Calculated properties

Crystal & Method & Remark & −ΔE_ads at the most stable site, relative to the free atom [eV] \\
\hline
Re adatom on free-standing 1H-MoS2 monolayer with a θ = 21.8° 5-7 tilt GB featuring S-S bonds & RPBE on r2SCAN+rVV10 geometries & the same calculation in r2SCAN+rVV10 missed its lab check; a second code binds it more weakly & 6.73 \\